First-principles data

Compound	Space group	Method	Remark	Result
tetragonal ScMg4Zr2	I4/mmm	r²SCAN	-	E_f -0.02 eV per atom
Fe3Pd12Zn	P4/mmm	r²SCAN	-	bulk resistivity times mean free path along the axis where the product is largest 15.0 ×10⁻¹⁶ Ω m²; current spin polarisation P 51 %
PaSn2Br8	C2/m	r2SCAN+rVV10	-	magnetic moment on the protactinium atom 0.97 Bohr magnetons
BaRhAs2	Fmm2	r²SCAN	-	number of electrons in occupied 4p states per As atom 3.8; occupied As 4p band center relative to the Fermi level -3.40 eV
Ag3MnSe4	I-42m	HSE	-	calculated energy gap for one spin direction 3.10 eV
beta-thorium(IV) silicate	-	r²SCAN	-	stiffness coefficient c44 66.1 GPa; stiffness coefficient c55 60.3 GPa; stiffness coefficient c66 59.3 GPa; stiffness coefficient c15 -0.4 GPa; stiffness coefficient c25 -15.2 GPa; stiffness coefficient c35 -13.5 GPa
tetragonal CuZn2AlSe4	I-42m	r²SCAN	-	stiffness coefficient c11 93.6 GPa; stiffness coefficient c12 54.5 GPa; stiffness coefficient c13 56.1 GPa; stiffness coefficient c33 94.4 GPa; stiffness coefficient c44 42.5 GPa; stiffness coefficient c66 42.0 GPa
orthorhombic CuMgSnS4	Imma	r²SCAN	-	mean atomic volume 19.9 Å^3/atom
monoclinic K2Bi8Se13	C2/m	r2SCAN + SOC	-	VB spin splitting 0.00 meV; valence-band spin-splitting strength α_v 0.00 eV Å; spin splitting of the conduction band 0.00 meV; spin-splitting coefficient α for conduction electrons 0.00 eV Å
Rb6RuF12	R-3	HSE	-	calculated minimum direct band gap 0.12 eV
monoclinic Mn(C4H4N2)2(SeCN)2	C2/m	r2SCAN+rVV10	-	crystallographic density D_x 2.10 g/cm³
tetragonal La4Cu3Bi8	P-4m2	r2SCAN+rVV10	-	ħω_p (intraband, unscreened) 4.24 eV; minimum unscreened plasma energy over polarizations 1.32 eV; lowest volume plasmon energy E_p 12.83 eV; solar absorptance at zero transmittance 45 %; visible light transmittance of a 10 nm film 28 %; width of the hyperbolic region 0.00 eV
tetragonal Y2ScZn3	P4/mmm	r²SCAN	-	ε″ (interband, 0.5 eV) 20; ε″ (interband, 0.75 eV) 7.9; ε″ (interband, 1 eV) 10; ε″ (interband, 1.25 eV) 19; ε″ (interband, 1.5 eV) 20; ε″ (interband, 2 eV) 18
Rb2TlNpBr6	P21/c	r2SCAN+U	-	number of electrons in occupied 5f states per Np atom 4.2; centre of gravity of the occupied Np 5f states with respect to the top of the valence band -0.37 eV; number of electrons in occupied 4p states per Br atom 5.5; centre of gravity of the occupied Br 4p states with respect to the top of the valence band -2.38 eV
NaTl2RhF6	Fm-3m	r²SCAN	-	number of electrons in occupied 2p states per F atom 5.6; centre of gravity of the occupied F 2p states with respect to the top of the valence band -4.10 eV
Sc3IrGa3Ge2	P-62m	r²SCAN	-	ε″ (interband, 3 eV) 22; ε″ (interband, 5 eV) 9.9
triclinic C17H13BF2N2O	P-1	r2SCAN+rVV10	-	mean atomic volume 9.3 Å^3/atom
Mg5In4Bi	P4/mmm	r²SCAN	-	density of electronic states at ε_F 0.41 per eV per atom
monoclinic RbTl2NpBr6	P21/c	r2SCAN+U	-	magnetic moment on the neptunium atom 3.78 Bohr magnetons
Sm2Re3Si5	P4/mnc	r²SCAN	-	density of electronic states at ε_F 0.36 per eV per atom
monoclinic BiSbBr6	C2	r2SCAN shifted to the HSE06 gap + SOC	-	calculated offset of the absorption onset above the band gap 0.03 eV; direct-transition absorption onset at α = 10 × 10⁴ cm⁻¹ 2.79 eV; α at 589 nm (direct transitions only) 0.00 per μm; maximum theoretical PV efficiency for a 0.5-micrometer-thick absorber (direct absorption only) 13.8 %
monoclinic Ca2MnRh2	C2/c	r²SCAN	-	number of electrons in occupied 3d states per Mn atom 5.5; occupied Mn 3d band center relative to the Fermi level -2.93 eV; number of electrons in occupied 4d states per Rh atom 8.8; occupied Rh 4d band center relative to the Fermi level -1.99 eV
LaScRhSi2	I-4m2	r²SCAN	-	mean atomic volume 19.6 Å^3/atom
tetragonal Mg2TiIr5Si2	P4/mbm	r²SCAN	-	calculated electronic band gap E_g with SOC included 0.00 eV
hexagonal LaRh6Sn4	P-6m2	r²SCAN	-	avg. Bader charge (La) 1.59 e; avg. Bader charge (Rh) -0.60 e; avg. Bader charge (Sn) 0.50 e
monoclinic Mg2ZnNiO4	P2/m	r2SCAN+U	-	principal component of the electric field gradient at the zinc site -0.21 ×10²¹ V/m²; η of the EFG at Zn 0.45; modulus of the zinc nuclear quadrupole coupling e²Qq/h 0.606 MHz; highest nuclear quadrupole resonance frequency of zinc 0.175 MHz; principal component of the electric field gradient at the nickel site 0.072 ×10²¹ V/m²; η of the EFG at Ni 0.57
hexagonal Y3Rh2IrIn3	P-62m	r²SCAN	-	ε″ (interband, 3 eV) 14; ε″ (interband, 5 eV) 7.9
tetragonal TaRh2Pt	P4/mmm	r²SCAN	-	avg. Bader charge (Ta) 1.69 e; avg. Bader charge (Rh) -0.41 e; avg. Bader charge (Pt) -0.86 e
tetragonal NpCuPO	P4/nmm	r²SCAN	-	real part ε_1 of the complex permittivity for 633 nm light 2.5; ε_2 at 633 nm 14
Ca2Rh3Ge	R-3m	r²SCAN	-	shortest Rh–Ge bond length 2.55 Å; shortest Ca–Rh bond length 2.93 Å
Y2CoNi	P21/m	r²SCAN	metallic, and in good metals electrons carry most of the heat	B/G 2.71; longitudinal sound velocity 4.19 km/s; transverse acoustic velocity 2.08 km/s; average acoustic velocity 2.34 km/s; Debye temperature T_D 255 K; minimum lattice thermal conductivity κ_min 0.62 W/m·K
monoclinic Ba2InGa2Sb4	C2/m	r2SCAN+rVV10	-	shear modulus of elasticity 21.3 GPa; elastic modulus 53.8 GPa; Poisson's ratio 0.26; crystallographic density D_x 6.12 g/cm³; hydrostatic bulk modulus 36.3 GPa; A^U 0.88